Simulation summary

r2SCAN+rVV10 gives the band of the O-H stretch of OH bonded to Si (2 modes per cell) at the reacting site after the step O-Hf(C5H5)2Cl* + H2O → O-Hf(C5H5)2(OH)* + HCl (earlier: HfCp2Cl2 binds at O-H and loses Cl as HCl) on α-cristobalite SiO2(101) with 4.9 single silanols per nm² (1.6 nm² cell) (remark: such values missed their lab check in r2SCAN+rVV10; the product may have lower forms) a lowest harmonic frequency in the band of 3808 1/cm, a harmonic wave number of the uppermost mode in the band of 3821 1/cm, a harmonic IR band position for out-of-plane polarization of 3818 1/cm and a harmonic IR band position for light polarized parallel to the surface of 3813 1/cm.